Simulation summary

At the LDA level, Ga₄As₃Bi [Pmm2] shows a calculated E_gap of 0.0 eV.